Simulation summary

r²SCAN predicts that VSSe [#187] (keeping the MoSSe lattice) has an average DOS within approximately ±0.2 eV of the Fermi level of 0.206 states/eV per atom, a spin polarisation of the electronic states near the Fermi level of -10.86 % and a maximum site-projected spin moment of 1.007 μ_B.

GGA-PBE gives Li9Si4 [P63/mmc] an average DOS within approximately ±0.4 eV of the Fermi level of 0.207 states/eV per atom.